First-principles data

DFT-r2SCAN run on Ni₅Zn₄Ga (P4/m) finished: E_f = -0.28 eV atom⁻¹
DFT-PBE run on DyFe₈Co₄ (I4/mmm) finished: E_f = -0.03 eV atom⁻¹
r2SCAN+rVV10 run on ordered In₀.₂₅Ga₀.₇₅Te₀.₂₅Se₀.₇₅ (P3m1) finished: E_f = -0.58 eV atom⁻¹
DFT-PBE run on ordered Ta₀.₅Nb₀.₅N (Pmm2) (remark: doubtful: it includes the strain energy of another functional's geometry) finished: E_f = -1.15 eV atom⁻¹
DFT-PBE run on In₃AlGaN₂P₃ (Cm) finished: E_f = -0.20 eV atom⁻¹
DFT (LDA) run on BaPd₂As₂ (C2/m) finished: E_f = -0.82 eV atom⁻¹
PET-OMat-S (machine-learned potential) run on GeTaCSn (P3m1) finished: E_f = 0.63 eV atom⁻¹
DFT (LDA) run on InWAs₃ (R-3c) (remark: doubtful: it includes the strain energy of another functional's geometry) finished: E_f = 0.20 eV atom⁻¹
DFT-r2SCAN run on Hf₆CN₅ (C2/m) (remark: doubtful: it includes the strain energy of another functional's geometry) finished: E_f = -1.89 eV atom⁻¹
PET-OMat-S (machine-learned potential) run on Fe5Co4Pt (P4/mmm) finished: E_f = -0.07 eV atom⁻¹
DFT-PBE run on TaSbO5 (Pm) finished: E_f = -1.99 eV atom⁻¹
SevenNet-0 (machine-learned potential) run on BaCoSnS4 (I-4) finished: E_f = -0.83 eV atom⁻¹
DFT-PBEsol run on MgAl (Fd-3m) finished: E_f = 0.04 eV atom⁻¹
SCAN run on ZrNbMn (Imma) (remark: doubtful: it includes the strain energy of another functional's geometry) finished: E_f = -0.05 eV atom⁻¹
PBE+U run on Sr₄MnOsO₈ (Cmmm) finished: E_f = -2.63 eV atom⁻¹
DFT (LDA) run on ordered In₀.₅Al₀.₅BN₂ (R3m) (remark: doubtful: it includes the strain energy of another functional's geometry) finished: E_f = -0.87 eV atom⁻¹
DFT-r2SCAN run on Hf₄CN₂ (Cmme) finished: E_f = -1.47 eV atom⁻¹
MACE-MPA-0 (machine-learned potential) run on GeS₂ (P4₂/nmc) (remark: doubtful: it includes the strain energy of another functional's geometry) finished: E_f = -0.24 eV atom⁻¹; vs lab value: GeS2 (phase not stated): formation enthalpy = -125.4 kJ/mol (298 K)
DFT-PBE run on LuNbO4 (P21) finished: E_f = -3.16 eV atom⁻¹
DFT-PBE run on half-Heusler MnPtSn finished: E_f = -0.34 eV atom⁻¹
PET-MAD-S 1.6 (machine-learned potential) run on ordered In₀.₄Ga₀.₂Al₀.₄N (R3m) finished: E_f = -0.73 eV atom⁻¹
DFT-PBE run on ordered MgSe₀.₇₅Te₀.₂₅ (P3m1) finished: E_f = -1.15 eV atom⁻¹
DFT-PBE run on TiNiCuAl (P4mm) finished: E_f = -0.36 eV atom⁻¹
DFT-PBEsol run on CaLa₂TiO₆ (P2₁/c) finished: E_f = -3.41 eV atom⁻¹